reaction of HF with Ga(OH)2(H2O)–SbH2 (model compound for GaSb) that cleaves the Ga–Sb linkage in aqueous solution, 3 further explicit waters, etchant at 1 mol/L, a path on which the metal first binds the new group by LC-ωPBE-D3(BJ)/SMD//B3LYP-D4 (remark: this method missed its lab check; includes the metal's uptake of water; the metal may hold too few waters) → Gibbs energy of the product complex relative to the separated reactants (25 °C) -12.9 kJ/mol